DFT results

| Compound | Space group | Method | Remark | Formation energy from the elements [eV atom⁻¹] |
|---|---|---|---|---|
| Fe3TlGe2 | P6/mmm | rMS-RPBEl | not the ground state; doubtful: it includes the strain energy of another functional's geometry | 0.01 |